Calculated properties

| Compound | Case | Functional | Remark | Result |
|---|---|---|---|---|
| bare TiN(100) | S atom (in OS; bonded to O, and to Ti of the surface) of reacted SOCl2 (split into OS (on Ti) and 2 × Cl (on Ti)), coverage 0.86 per nm² | r2SCAN ΔSCF on r2SCAN+rVV10 geometries | not checked against measurements; other products may be lower | work-function-corrected S 2p3/2 binding-energy shift (φ of the adsorbate-free surface added) relative to S coordinated by O and 2 Cl in the free SOCl2 molecule -9.78 eV; initial-state part of the S 2p3/2 shift (relative to S bonded to O and 2 Cl in gaseous SOCl2, after adding the adsorbate-free surface's work function) -6.29 eV; final-state (screening) part of the S 2p3/2 shift (relative to S bonded to O and 2 Cl in gaseous SOCl2, after adding the adsorbate-free surface's work function) -3.49 eV |
| hydroxylated wz-ZnO(0001) (5.6 μ-OH nm⁻²) | S atom (bonded to 2 H, and to Zn of the surface) of intact adsorbed H2S, coverage 0.92 per nm² | PBEsol ΔSCF on r2SCAN+rVV10 geometries | not checked against measurements; the slab has an unscreened polarization field; at best metastable, as a reacted form is lower; a bond of the surface opens | shift in S 2p3/2 core ionisation energy relative to sulfur attached to 2 H in H2S gas -2.48 eV |
| pristine α-Al2O3(1-102) | S atom (in SH; bonded to H, and to Al of the surface; accepting an H bond from O) of reacted H2S (split into SH (on Al) and H (on O)), coverage 0.82 per nm² | r2SCAN ΔSCF on r2SCAN+rVV10 geometries | not checked against measurements; other products may be lower | shift in S 2p3/2 core ionisation energy relative to sulfur attached to 2 H in H2S gas -3.16 eV; S 2p3/2 binding-energy shift excluding final-state relaxation, relative to S coordinated to 2 H in gaseous H2S -1.32 eV; core-hole screening part of the S 2p3/2 CLS relative to S coordinated to 2 H in an isolated H2S molecule -1.84 eV |